DFT results

## Cu2LaGe2 (100) surface [I4/mmm, tetragonal], film thickness 4.2 Å
GGA-PBEsol results
surface energy: 1.4 J m⁻²

## cotunnite-type PbF2 (010) surface, film thickness 7.7 Å
GGA-PBEsol results
surface energy: 0.3 J m⁻²

## Zn3Ge [I4/mmm], (100) surface, 6.0 Å film
r²SCAN results
remark: doubtful: it includes the strain energy of another functional's geometry
surface energy: 0.8 J m⁻²

## Li3Bi [P63/mmc], (0001) surface, 8.5 Å film
PBE+D3(BJ) results
surface energy: 0.6 J m⁻²

## BiRbO2 (001) surface [C2/c, monoclinic], film thickness 12.6 Å
GGA-PBEsol results
remark: doubtful: it includes the strain energy of another functional's geometry
surface energy: 0.4 J m⁻²

## Ti5ZrN6 (010) surface [C2/m, monoclinic], film thickness 13.7 Å
LDA results
remark: doubtful: it includes the strain energy of another functional's geometry
surface energy: 3.2 J m⁻²

## zinc-blende AlN (110) surface, film thickness 12.4 Å
BLYP results
remark: doubtful: it includes the strain energy of another functional's geometry
surface energy: 2.3 J m⁻²

## fluorite-type CuAl2 (110) surface, film thickness 16.4 Å
GGA-PBEsol results
remark: doubtful: it includes the strain energy of another functional's geometry
surface energy: 1.4 J m⁻²

## ZrHfO4 (100) surface [I-4m2, tetragonal], film thickness 4.0 Å
GGA-PBEsol results
surface energy: 0.9 J m⁻²

## cubic GaN (110) surface, film thickness 9.5 Å
SevenNet-0 (machine-learned potential) results
surface energy: 1.6 J m⁻²

## high-temperature Ir2LaSi2 (100) surface, film thickness 4.2 Å
GGA-PBEsol results
surface energy: 1.7 J m⁻²

## CuAu-type BiNa (110) surface, film thickness 7.3 Å
PET-OMAD-S (machine-learned potential) results
surface energy: 0.4 J m⁻²

## CrNbHfN3 (11-20) surface [P3m1, trigonal], film thickness 4.8 Å
GGA-PBE results
remark: doubtful
surface energy: 2.2 J m⁻²

## ZnMg4O5 (001) surface [Immm, orthorhombic], film thickness 7.5 Å
MACE-MPA-0 (machine-learned potential) results
surface energy: 2.1 J m⁻²

## In [I-43d], (001) surface, 9.0 Å film
PET-OMat-S (machine-learned potential) results
surface energy: 0.4 J m⁻²
expt.: In (I4/mmm): mean surface energy 0.63 J/m² (generally measured just below the melting point)

## GaTlSe2 (100) surface [I4/mcm, tetragonal], film thickness 3.9 Å
r²SCAN results
remark: doubtful: it includes the strain energy of another functional's geometry
surface energy: 0.2 J m⁻²

## Bi2Fe2CuAu (001) surface [P-4m2, tetragonal], film thickness 22.7 Å
GGA-PBEsol results
remark: doubtful: it includes the strain energy of another functional's geometry
surface energy: 0.7 J m⁻²

## RuCo [P2/m], (001) surface, 6.4 Å film
PW91 results
remark: doubtful: it includes the strain energy of another functional's geometry
surface energy: 2.4 J m⁻²

## GaPtFeMn (110) surface [F-43m, cubic], film thickness 4.2 Å
MACE-MPA-0 (machine-learned potential) results
surface energy: 1.5 J m⁻²

## AgCoSi4 (11-20) surface [R-3m, rhombohedral], film thickness 7.6 Å
SevenNet-0 (machine-learned potential) results
surface energy: 0.7 J m⁻²

## AlGaP2 (11-20) surface [P3m1, trigonal], film thickness 9.6 Å
r²SCAN results
surface energy: 0.9 J m⁻²

## Bi2Pt (10-10) surface [P31m, trigonal], film thickness 17.3 Å
r²SCAN+SOC results
remark: doubtful: it includes the strain energy of another functional's geometry
surface energy: 0.7 J m⁻²

## TiZrSiGe (010) surface [P21/m, monoclinic], film thickness 3.7 Å
GGA-PBE results
remark: doubtful: it includes the strain energy of another functional's geometry
surface energy: 1.7 J m⁻²

## Heusler TiRu2Al [Fm-3m], (110) surface, 6.4 Å film
GGA-PBEsol results
surface energy: 2.6 J m⁻²